Computed values

| compound | space group | case | functional | result |
|---|---|---|---|---|
| LaPdGa2Si | Imm2 | - | PBEsol | calculated energy gap 0.00 eV |
| Ti3Ag3Pt2 | R-3m | 2 + 2 superlattice | PBEsol | enthalpy of formation -0.31 eV per atom |
| HfTiGe2O8 | P2/c | 2 + 2 superlattice | HSE06 | energy at which optical absorption first reaches 10 per micrometre 4.387 eV; reflectance at 589 nm 13.64 %; refractive index at 589 nm 2.171; extinction coefficient at 589 nm 0.000; refractive index at 193 nm 2.524; extinction coefficient at 193 nm 0.743 |
| HfPdNiZn | F-43m | - | HSE06 | calculated energy gap 0.00 eV |